First-principles data

When FeB-type manganese monoboride (spins ferromagnetic) is calculated with PBE, the magnetization M is 0.9 μ_B/atom. Experiment gives MnB (Pnma) a saturation moment per atom of 0.96 μB (0 K).